Calculated properties

[HSE06] InGa6Sb7 [I-4m2, tetragonal]: calculated band gap = 0.59 eV
[LDA] LaH2I [P-3m1], +3.6% shear strain between [11-20] and [0001]: calculated band gap = 1.90 eV
[HSE06] PdAuIn2 [P4/mmm, tetragonal], at 15 GPa: calculated band gap = 0.00 eV
[PBEsol] FeRh3Al2 [P4/mmm], +3% uniaxial strain along [100], other dimensions held: calculated band gap = 0.00 eV